DFT-PBE gives Ag1 Au1 Sn1 (I4/mmm) a volume of 20.8 Å³/atom.